Formula; Space group; System; Functional; Remark; Surface formation energy [J/m²]
(010) AgPt2Ru3 surface; Cm; 6.8 Å thick film; HSE; doubtful: it includes the strain energy of another functional's geometry; 2.2
Ru2Si; Pnma; (010) surface, 4.0 Å film; BEEF-vdW; doubtful: it includes the strain energy of another functional's geometry; 2.2
(11-20) ZnCd4STe4 surface; R3m; 4.4 Å thick film; GGA-PBEsol; -; 0.2
(001) RhHfSi surface; Pnma; 11.1 Å thick film; r²SCAN+SOC; -; 2.6
(001) ZnRu2O6 surface; P42/mnm; 9.1 Å thick film; r²SCAN; -; 1.2
(100) Rb2HOBr surface; P21/m; 13.1 Å thick film; r²SCAN; -; 0.2
Fr2NaAlCl6; Fm-3m; (110) surface, 14.6 Å film; GGA-PBEsol; -; 0.2
K2LiGaAs2; Cmce; (110) surface, 4.8 Å film; HSE; -; 0.4
HfTiNi2; P21/m; (100) surface, 9.5 Å film; GGA-PBEsol; -; 1.9
(111) AuCu3-type Pd3Y surface; -; 9.4 Å thick film; HSE; doubtful: it includes the strain energy of another functional's geometry; 1.4
Ti4AgAl5; P4/mmm; (110) surface, 6.0 Å film; r²SCAN+D3(BJ); -; 2.0
(10-10) PdYMg surface; P-62m; 12.8 Å thick film; PET-MAD-S 1.6 (machine-learned potential); -; 1.2
(010) RhTiCoSe4 surface; Cm; 3.5 Å thick film; r²SCAN; -; 0.5
(010) LaPTe surface; Pnma; 10.1 Å thick film; GGA-PBEsol; -; 0.9
PtSbTe; P213; (001) surface, 9.8 Å film; r²SCAN; -; 0.4
ThAsS; P4/nmm; (100) surface, 6.0 Å film; r²SCAN; -; 1.1
(110) In4CuPd5 surface; P4/mmm; 6.8 Å thick film; GGA-PBEsol; -; 1.0
YLuO3; R3c; (11-20) surface, 5.7 Å film; GGA-PBEsol; -; 1.2
(100) InCu2Rh surface; I-4m2; 3.9 Å thick film; HSE; doubtful: it includes the strain energy of another functional's geometry; 1.4
(010) MoZr3C2N2 surface; Cm; 8.0 Å thick film; r²SCAN+SOC; doubtful: it includes the strain energy of another functional's geometry; 2.7
(110) SnCu2Sc2 surface; Cmmm; 7.9 Å thick film; HSE; doubtful: it includes the strain energy of another functional's geometry; 1.5
CoNi4; I4/m; (001) surface, 3.5 Å film; PET-OMat-S (machine-learned potential); -; 2.4
(10-10) ZnCdMgSe3 surface; P63mc; 10.8 Å thick film; MACE-MPA-0 (machine-learned potential); -; 0.3
(110) NiCo2Rb2S4 surface; Fmmm; 4.9 Å thick film; HSE12s; doubtful: it includes the strain energy of another functional's geometry; 0.5